First-principles data

We ran r2SCAN on monoclinic La<sub>4</sub>Ni<sub>2</sub>CdSn in P2<sub>1</sub>/m and found that its formation energy is -0.48 eV/atom.
We ran PBE on trigonal Pt<sub>2</sub>In<sub>3</sub> in P-3m1 (compare: mixture) and found that its volume in PBE is 20.77 Å³ per atom and its formation energy in PBE is -0.467 eV per atom.
When trigonal Zn<sub>3</sub>TeSe<sub>2</sub> in P3m1 is calculated with the study of doping limits (r2SCAN+rVV10, against HSE06's band edges), the p-type doping limit above the valence-band top is -0.77 eV and the n-type doping limit below the conduction-band bottom is -0.11 eV.
We ran r2SCAN on tetragonal LiEr<sub>2</sub>Ni<sub>2</sub> in P4/mbm and found that its volume is 18.9 Å³/atom.
We ran r2SCAN on eta2-CuAl and found that its theoretical band gap is 0.00 eV. As measured, it has a band gap of 0 eV (metallic, no gap).
When cubic SnBiAsTe in F-43m is calculated with r2SCAN+rVV10, the density is 7.65 g/cm³, the cohesive energy is 3.03 eV/atom and the states at Fermi level is 0.031 per eV per atom.
When rhombohedral ScTaC<sub>2</sub> in R-3m is calculated with r2SCAN, the bulk modulus is 244 GPa.
When rhombohedral Na<sub>2</sub>CoIrS<sub>4</sub> (01-18) in R-3m (nonmagnetic calculation) is calculated with r2SCAN+rVV10, the ionization potential is 4.44 eV.